When triclinic Li2CuMoWO8 in P1, #1 is calculated with r²SCAN, the atomic volume is 11 A^3/atom. We ran LDA on tetragonal HfZrGeTiO8 in I-4, #82 (remark: doubtful: the cell and its end members may not have kept one structure) and found that its energy relative to the composition-weighted average of HfZr2TiO8 and HfGe2TiO8 in their I-4 forms is 31.79 meV atom⁻¹. When the (11-20) surface of wurtzite InN in P63mc (7.1 Å film) is calculated with PET-MAD-S 1.6 (machine-learned potential), the E_surf is 1.5 J/m2. We ran GGA-PBE on the (11-20) surface of trigonal SnPbGe2 in P3m1, #156 (film thickness 6.7 Å) and found that its WF is 4.7 eV. We ran GGA-PBEsol on trigonal InGaN2 in P3m1, #156 and found that its a is 3.356 angstrom and its unit-cell parameter c is 5.503 angstrom. We ran GGA-PBE on the (110) surface of monoclinic MnSb4 in C2/m, #12 (film thickness 3.9 Å) and found that its electronic DOS in a window of about ±0.2 eV centered on the Fermi energy is 0.568 states/eV per atom, its spin polarisation in the vicinity of the Fermi level is -19.73 % and its maximum site-projected spin moment is 3.702 Bohr magnetons. We ran optB86b-vdW on an As-for-Si substitution (site 3 of 3) in triclinic Ge5Si3 in P1, #1 (1 out of 12) (remark: doubtful: it includes the strain energy of another functional's geometry) and found that its substitution energy E_sub is 0.6 eV. We ran HSE06@PBE on the (110) surface of orthorhombic InGa2P3 in Cmc21, #36 (film thickness 7.7 Å) and found that its E_vac − E_VBM is 6.0 eV. We ran GGA-PBEsol on the (11-20) surface of trigonal PtSTe in P3m1, #156 (film thickness 7.7 Å) and found that its WF is 5.1 eV. We ran HSE on the (11-20) surface of rhombohedral Al5PAs4 in R3m, #160 (film thickness 8.0 Å) and found that its calculated E_g (direct) is 2.166 eV. When an Ag-for-Mg substitution in tetragonal MgLu2S4 in I41/amd, #141 (1 out of 4) is calculated with RPBE (remark: doubtful), the cell spin magnetic moment is 0.175 Bohr magnetons and the maximum site-projected spin moment is 0.029 Bohr magnetons. We ran SevenNet-l3i5 (machine-learned potential) on the (11-20) surface of rhombohedral HgZnSe2 in R3m, #160 (film thickness 4.2 Å) and found that its E_surf is 0.1 J/m2. When tetragonal Nb2WMo2 in I4/mmm, #139 is calculated with MACE-MPA-0 (machine-learned potential), the lowest ω_opt(Γ) (< 0 if imaginary) is 95.40 cm⁻¹. We ran SCAN on Cd substituting for Zn in Hg2ZnTe3 in Cm (1 in 5) and found that its calculated HOMO-LUMO energy gap ΔE_HL is 0.000 eV. When a neutral C vacancy in HfTiC2 in R-3m (28-atom cell) is calculated with LDA, the electronic DOS in a window of about ±0.4 eV centered on the Fermi energy is 0.212 states/eV per atom. When the (10-10) surface of hexagonal ThRhAl in P-62m, #189 (film thickness 6.1 Å) is calculated with r2SCAN+SOC, the electronic DOS in a window of about ±0.2 eV centered on the Fermi energy is 0.625 states/eV per atom.